interstitially incorporated H close to where the SiO2 film meets the 4H-SiC(1-100) substrate, 5.6 Å into the amorphous SiO2 from interface 2, bonded to 1 O at charge +1, bonded to 1 O at charge -1
functional: r2SCAN
remark: one site in one model; one charge is only metastable; includes a wider rearrangement of the stack; its rebonding leaves an atom further out short of a bond; involves a charge that breaks a bond of the interface's own; the H stays a proton, with its electrons on the stack's own atoms; not converged with the cell's size; its depth differs with its charge; the same calculation in HSE06 missed its lab check
thermodynamic charge-state transition energy (0/-1) measured from the valence band top of 4H-SiC: -0.76 eV